Simulation summary

F diffusion along the Σ3 (110) twist grain boundary in bcc Mo
functional: r²SCAN
remark: this method missed its lab check
interstitial F migration energy along [1-12]: 0.62 eV
interstitial F migration energy along [1-1-1]: 0.72 eV